First-principles data

formula, symmetry, case, functional, remark, heat of formation [eV atom⁻¹]
HfZr₂CN₂, C2, ordered C2 structure with 56% unlike-atom pairs, DFT-PBE, -, -1.54
Lu₄CoGe₁₂, Im3̄m, -, DFT-PBE, -, -0.28
ZrSSe, C2, -, DFT-r2SCAN, -, -1.69
Sc₃GaN₄, R3̄m, -, LAK, doubtful: it includes the strain energy of another functional's geometry, -1.59